Calculated properties

At the r²SCAN level, a neutral Si-on-Sn antisite defect (Si_Sn) in SnSi5CGe5 (Pmm2) (simulation box of 48 atoms) shows a mean outward relaxation of the nearest neighbours around the defect of -0.181 angstrom and a maximum change in position of a host atom of 0.187 angstrom.

At the GGA-PBEsol level, the (100) BaSr3Pd surface (I4mm) (9.1 Å thick film) shows a density of states within about 0.2 eV of the Fermi energy of 0.693 states/eV per atom.

According to r²SCAN, Fe5Co2Rh (I4/mmm) has an enthalpy of formation of -0.18 eV/atom.

According to r2SCAN+D3(BJ), a sheet of LiSnBr3 has a conduction band minimum below the vacuum level of 3.48 eV.